{"formula": "OsAsP", "sg": "P2/m", "xc": "r²SCAN", "gravimetric O2 uptake in the first step [%]": 13.5}
{"formula": "PtAsP", "sg": "P213", "xc": "r²SCAN", "gravimetric O2 uptake in the first step [%]": 10.6}
{"formula": "Ag3ZrTe4", "sg": "P-43m", "xc": "r²SCAN+rVV10", "gravimetric O2 uptake in the first step [%]": 0.7}
{"formula": "ScWN3", "sg": "R3c", "xc": "r²SCAN", "gravimetric O2 uptake in the first step [%]": 8.9}
{"formula": "Sc2SiSe", "sg": "I41/amd", "xc": "r²SCAN+rVV10", "gravimetric O2 uptake in the first step [%]": 2.0}